Calculated properties

Task: estimate the r²SCAN+rVV10 with HSE06 band edges result for monolayer SnS₂ stacked on monolayer MoO₃ (remark: this method failed a lab check: barrier for holes).
Answer: valence-band edge of the bottom layer above that of the top layer -2.05 eV